First-principles data

We ran DFT-HSE06 on Ti2Nb4Mo8AlAg in C2/m and found that its enthalpy of mixing ΔH_mix from the R-3m end members TiNb2Mo4Al and TiNb2Mo4Ag is -3.638 meV atom⁻¹.